crystal & space group & functional & result \\
\hline
orthorhombic Hf-Ir-Sn compound HfIr$_{6}$Sn & No. 38 & PET-MAD-S 1.6 (machine-learned potential) & transverse sound velocity v$_{t}$ of the polycrystalline aggregate 2.722 km/s; Debye temperature from elastic constants 362.2 K \\
cubic sodium silver vanadium telluride NaAg$_{3}$VTe$_{4}$ & No. 215 & DFT (r2SCAN) & mean atomic volume 32 A^3/atom \\